| formula | system | theory | remark | result |
|---|---|---|---|---|
| gaseous SBr | name: sulfur monobromide | binary-encounter-Bethe (BEB) theory on G0W0 levels//ωB97X-D3(BJ) | this method missed its lab check | maximum total electron ionization cross section σ_max 8.07 Å² |
| gaseous SiMe2(tBu) | name: (tert-butyl)dimethylsilicon | binary-encounter-Bethe (BEB) theory on Hartree-Fock orbitals with an ωB97M-V threshold | this method missed its lab check | maximum total electron ionization cross section σ_max 20.1 Å² |
| gaseous Zn(OH)(iPr-amd) | name: (N,N'-diisopropylacetamidinato)(hydroxo)zinc | binary-encounter-Bethe (BEB) theory on Hartree-Fock orbitals with an ωB97M-V threshold | this method missed its lab check | maximum total electron ionization cross section σ_max 27.7 Å² |
| gaseous AlMe2(OMe) | name: methoxodimethylaluminium | binary-encounter-Bethe (BEB) theory on G0W0 levels//ωB97X-D3(BJ) | this method missed its lab check | maximum total electron ionization cross section σ_max 14.4 Å² |
| gaseous BH(NH3) | name: amminehydridoboron | binary-encounter-Bethe (BEB) theory on Hartree-Fock orbitals with an ωB97M-V threshold | this method missed its lab check; a ground state's spin is unsure | maximum total electron ionization cross section σ_max 6.77 Å² |
| gaseous PtMe2(cod) | name: (1,5-cyclooctadiene)dimethylplatinum | binary-encounter-Bethe (BEB) theory on G0W0 levels//ωB97X-D3(BJ) | not checked against measurements | maximum total electron ionization cross section σ_max 36.8 Å²; energy of the electron-impact ionisation cross-section maximum 70 eV |
| gaseous Pd(NH2)(hfac) | name: amido(hexafluoroacetylacetonato)palladium | binary-encounter-Bethe (BEB) theory on Hartree-Fock orbitals with an ωB97M-V threshold | not checked against measurements | maximum total electron ionization cross section σ_max 21.8 Å²; energy of the electron-impact ionisation cross-section maximum 106 eV |
| gaseous RuF2 | name: ruthenium difluoride | binary-encounter-Bethe (BEB) theory on G0W0 levels//ωB97X-D3(BJ) | not checked against measurements | maximum total electron ionization cross section σ_max 7.77 Å²; energy of the electron-impact ionisation cross-section maximum 100 eV |
| gaseous SbOF | name: fluorooxoantimony | binary-encounter-Bethe (BEB) theory on G0W0 levels//ωB97X-D3(BJ) | this method missed its lab check | maximum total electron ionization cross section σ_max 6.82 Å² |
| gaseous SnH(OMe) | name: hydrido(methoxo)tin | binary-encounter-Bethe (BEB) theory on Hartree-Fock orbitals with an ωB97M-V threshold | this method missed its lab check | maximum total electron ionization cross section σ_max 8.86 Å² |
| gaseous MnCp(CO)2(OH2) | name: aquadicarbonyl(cyclopentadienyl)manganese | binary-encounter-Bethe (BEB) theory on G0W0 levels//ωB97X-D3(BJ) | not checked against measurements | maximum total electron ionization cross section σ_max 25.7 Å²; energy of the electron-impact ionisation cross-section maximum 84 eV |
| gaseous SeCl(NEt2) | name: chloro(diethylamido)selenium | binary-encounter-Bethe (BEB) theory on Hartree-Fock orbitals with an ωB97M-V threshold | this method missed its lab check | maximum total electron ionization cross section σ_max 19.6 Å² |